gas-phase ion-pair formation e⁻ + C6F14 → n-C3F7⁺ + n-C3F7⁻ + e⁻, parent molecule: perfluorohexane by PBE0-D3(BJ)//ωB97X-D3(BJ) (remark: not checked against measurements) → thermodynamic threshold energy at 0 K 10.73 eV
dissociative electron attachment to gas-phase Si2H3 yielding SiHSiH⁻ + H, parent molecule: disilenyl radical by ωB97M-V//ωB97X-D3(BJ) (remark: not checked against measurements) → thermodynamic threshold energy at 0 K 1.29 eV
electron-impact ion-pair formation from gas-phase RhF3 giving RhF2⁺ and F⁻ by r2SCAN-D4//ωB97X-D3(BJ) (remark: not checked against measurements) → thermodynamic threshold energy at 0 K 10.30 eV
gas-phase dissociative electron attachment e⁻ + Ta(NtBu)Br2 → TaBr2 + NtBu⁻ by r2SCAN-D4//ωB97X-D3(BJ) (remark: not checked against measurements; a ground state's spin is unsure) → thermodynamic threshold energy at 0 K 5.83 eV
gas-phase electron-impact dissociative ionization TaI3 + e⁻ → I⁺ + TaI2 + 2e⁻ by CCSD(T)//ωB97X-D3(BJ) (remark: not checked against measurements; includes a large, rough spin-orbit shift; a ground state's spin is unsure) → thermodynamic threshold energy at 0 K 13.53 eV
the gas-phase ion-pair formation e⁻ + GeH2Br2 → GeHBr2⁺ + H⁻ + e⁻ by CCSD(T)//ωB97X-D3(BJ) (remark: not checked against measurements) → thermodynamic threshold energy at 0 K 10.58 eV
gas-phase DEA channel Mo(C6H6)(CO) + e⁻ → Mo(CO)⁻ + C6H6 by PBE0-D3(BJ)//ωB97X-D3(BJ) (remark: not checked against measurements; the double hybrid and the other functionals disagree; a ground state's spin is unsure) → thermodynamic threshold energy at 0 K 1.81 eV
gas-phase dissociative ionization e⁻ + SiEtCl3 → SiEtCl2 + Cl⁺ + 2 e⁻ by B2GP-PLYP-D3(BJ)//ωB97X-D3(BJ) (remark: not checked against measurements) → thermodynamic threshold energy at 0 K 17.62 eV
gas-phase dissociative ionization e⁻ + HfCpF2 → HfCpF + F⁺ + 2 e⁻ by CCSD(T)//ωB97X-D3(BJ) (remark: not checked against measurements) → thermodynamic threshold energy at 0 K 24.10 eV
the gas-phase dissociative ionization e⁻ + Fe(CO)4(CNMe) → Fe(CO)3(CNMe)⁺ + CO + 2 e⁻, CNMe: methyl isocyanide by ωB97M-V//ωB97X-D3(BJ) (remark: far from the other functionals; the double hybrid and the other functionals disagree; a ground state's spin is unsure) → thermodynamic threshold energy at 0 K 7.45 eV
gas-phase dissociative ionization e⁻ + GeH3(iBu) → GeH3 + iBu⁺ (rearranged) + 2 e⁻ by ωB97M-V//ωB97X-D3(BJ) (remark: not checked against measurements) → thermodynamic threshold energy at 0 K 9.54 eV
the gas-phase dissociative electron attachment e⁻ + Ni(CO)(PH3) → Ni(PH3)⁻ + CO by CCSD(T)//ωB97X-D3(BJ) (remark: not checked against measurements; some of this molecule's thresholds have a large triples correction) → thermodynamic threshold energy at 0 K 2.20 eV
the gas-phase ion-pair formation e⁻ + CH3CHF → CH3CF⁺ + H⁻ + e⁻, parent molecule: 1-fluoroethyl radical by ωB97M-V//ωB97X-D3(BJ) (remark: not checked against measurements) → thermodynamic threshold energy at 0 K 11.86 eV
gas-phase dissociative electron attachment e⁻ + ZrCl(NMe2)2 → Zr(NMe2)2⁻ + Cl by r2SCAN-D4//ωB97X-D3(BJ) (remark: not checked against measurements) → thermodynamic threshold energy at 0 K 5.18 eV
gas-phase dissociative electron attachment e⁻ + GeMeCl → GeMe + Cl⁻ by ωB97M-V//ωB97X-D3(BJ) (remark: not checked against measurements) → thermodynamic threshold energy at 0 K 0.59 eV
gas-phase dissociative electron attachment e⁻ + Se(OMe) → Se⁻ + OCH3 by ωB97M-V//ωB97X-D3(BJ) (remark: not checked against measurements) → thermodynamic threshold energy at 0 K 0.35 eV
the gas-phase dissociative electron attachment e⁻ + WH3 → WH2⁻ + H by PBE0-D3(BJ)//ωB97X-D3(BJ) (remark: not checked against measurements) → thermodynamic threshold energy at 0 K 2.04 eV
the gas-phase dissociative electron attachment e⁻ + GeCl2(NCMe) → GeCl2⁻ + MeCN, NCMe: acetonitrile by ωB97M-V//ωB97X-D3(BJ) (remark: not checked against measurements) → thermodynamic threshold energy at 0 K -0.94 eV
gas-phase dissociative ionization e⁻ + RhCp(CO)(PH3) → Rh(CO)(PH3) + Cp⁺ + 2 e⁻ by ωB97M-V//ωB97X-D3(BJ) (remark: not checked against measurements) → thermodynamic threshold energy at 0 K 11.73 eV
gas-phase dissociative ionization e⁻ + SnMe(NMe2) → SnMe + NMe2⁺ + 2 e⁻ by CCSD(T)//ωB97X-D3(BJ) (remark: not checked against measurements; a ground state's spin is unsure; the ion is taken intact, though it has a lower isomer) → thermodynamic threshold energy at 0 K 11.76 eV
dissociative electron capture by gaseous FeOF to give FeF + O⁻ by ωB97M-V//ωB97X-D3(BJ) (remark: not checked against measurements; unsure, as CCSD(T) disagrees; a ground state's spin is unsure) → thermodynamic threshold energy at 0 K 2.77 eV
reaction IrCl3(NH2)(g) + e⁻ → IrCl3(g) + NH2⁻(g) by r2SCAN-D4//ωB97X-D3(BJ) (remark: not checked against measurements) → thermodynamic threshold energy at 0 K 2.14 eV
gas-phase dissociative electron attachment e⁻ + PH2(OSiMe3) → PH(OSiMe3)⁻ + H by B2GP-PLYP-D3(BJ)//ωB97X-D3(BJ) (remark: not checked against measurements) → thermodynamic threshold energy at 0 K 2.36 eV
the gas-phase dissociative ionization e⁻ + Ir(SiH3)(CO)2 → Ir(SiH3)(CO) + CO⁺ + 2 e⁻ by ωB97M-V//ωB97X-D3(BJ) (remark: not checked against measurements) → thermodynamic threshold energy at 0 K 16.17 eV
gas-phase ion-pair formation e⁻ + InH2(NMe3) → InH2⁻ + NMe3⁺ + e⁻ by r2SCAN-D4//ωB97X-D3(BJ) (remark: not checked against measurements) → thermodynamic threshold energy at 0 K 6.95 eV
gas-phase dissociative electron attachment e⁻ + MoCp2H2 → MoCp2H⁻ + H by B2GP-PLYP-D3(BJ)//ωB97X-D3(BJ) (remark: not checked against measurements) → thermodynamic threshold energy at 0 K 2.07 eV
gas-phase EI fragmentation SbOBr + e⁻ → [SbO]⁺ + Br + 2e⁻ by r2SCAN-D4//ωB97X-D3(BJ) (remark: not checked against measurements) → thermodynamic threshold energy at 0 K 11.19 eV
gas-phase dissociative ionization e⁻ + ZnCl2(py) → ZnCl2⁺ + pyridine + 2 e⁻, py: pyridine by B2GP-PLYP-D3(BJ)//ωB97X-D3(BJ) (remark: not checked against measurements) → thermodynamic threshold energy at 0 K 12.86 eV
gas-phase ion-pair formation e⁻ + AcOtBu → tBu⁺ + OAc⁻ + e⁻, parent molecule: tert-butyl acetate by B2GP-PLYP-D3(BJ)//ωB97X-D3(BJ) (remark: not checked against measurements) → thermodynamic threshold energy at 0 K 7.20 eV
gas-phase EI fragmentation CClBr + e⁻ → [CBr]⁺ + Cl + 2e⁻ by ωB97M-V//ωB97X-D3(BJ) → thermodynamic threshold energy at 0 K 12.11 eV
gas-phase dissociative electron attachment e⁻ + SiMe2F(NHSiMe3) → SiMe2F + NHSiMe3⁻ by B2GP-PLYP-D3(BJ)//ωB97X-D3(BJ) (remark: not checked against measurements) → thermodynamic threshold energy at 0 K 3.36 eV
dissociative electron ionisation of isolated Sn(NH2)3 (products: Sn(NH2)2, NH2⁺, 2 e⁻) by B2GP-PLYP-D3(BJ)//ωB97X-D3(BJ) (remark: not checked against measurements) → thermodynamic threshold energy at 0 K 12.23 eV